r²SCAN+rVV10 predicts that the point defect Ni_Cu in V₄AuCuC₂ (space group P6̄m2) (1-in-4 replacement) has a DOS near EF (about ±0.4 eV) of 0.637 states/eV per atom.

WC predicts that Mg₂AlNb₆C₃ (space group Cm) has a DOS near EF (about ±0.4 eV) of 0.474 states/eV per atom.

BEEF-vdW gives the neutral point defect V_Ni (next to 3 Ir and 9 Ni) in IrNi₅ (space group P6̄2m) (36-atom simulation cell, Ir-rich chemical potentials) (remark: doubtful: it includes the strain energy of another functional's geometry) an E_f of 1.30 eV.

GGA-PBEsol predicts that a (112̄0)-oriented Ge₃Si₂C surface (space group P3m1) (5.6 Å thick film) has a DOS near EF (about ±0.2 eV) of 0.243 states/eV per atom.

GGA-PBEsol predicts that SrSiV2O8 (space group P-3) (remark: doubtful) has a CBM effective mass of 3.43 mₑ.

HSE predicts that the neutral point defect V_N (site 1 of 2) in Hf₃NbMo₂N₆ (space group R3) (48-atom cell, μi = μi(pure element)) (remark: doubtful: it includes the strain energy of another functional's geometry) has an E_f of 3.46 eV.

PET-MAD-S 1.6 (machine-learned potential) predicts that Cd₄Hg₂Se₅Te (space group Cm) has a volume per atom of 30.1 Å3/atom.

DFT-LDA predicts that the point defect Ga_Pt in a sheet of platinum diselenide (1-in-12 replacement) (remark: doubtful: it includes the strain energy of another functional's geometry) has a substitutional energy of -0.04 eV.

GGA-PBEsol gives a (001)-oriented Pd₂InSb surface (space group P2₁/c) (15.4 Å thick film) an average nearest-neighbour interatomic distance of 2.647 Å, a separation of the film's two opposite outermost atomic planes of 14.43 Å and a shortest interatomic distance d_min of 2.556 Å.

HISS predicts that the neutral point defect V_Ni (next to 4 Al and 8 Pt) in Pt₄Ni₃Al₂ (space group C2/m) (36 atoms per supercell) has a DOS near EF (about ±0.4 eV) of 0.304 states/eV per atom, a degree of spin polarisation around EF of 1.27 %, a cell spin magnetic moment of 11.13 μ_B and a largest single-site spin moment (m_max) of 0.992 μ_B.

GGA-PBEsol predicts that a (112̄0)-oriented CoCu₃Al₆ surface (space group P3m1) (8.1 Å thick film) has a surface energy of 1.50 J/m^2.

BEEF-vdW predicts that RuCoNi₂ (space group P6̄m2) has a DOS near EF (about ±0.2 eV) of 1.346 states/eV per atom, a mean Fermi speed of 2.524 10⁵ m/s, a degree of spin polarisation around EF of -36.25 % and a largest single-site spin moment (m_max) of 1.763 μ_B.